First-principles data

## clean (10-10) surface of GaN, reaction NH3 → NH2* + H* (dissociative adsorption), surface supercell of 0.99 nm²
r2SCAN+rVV10 results
new H-N bond length in the product: 1.04 Å
new N-Ga bond length in the product: 1.90 Å